WC predicts that Rh6GaSn (Cmmm) (remark: doubtful: it includes the strain energy of another functional's geometry) has a ΔE_mix vs. I4/mmm Rh3Sn and I4/mmm Rh3Ga of 14.25 meV atom⁻¹.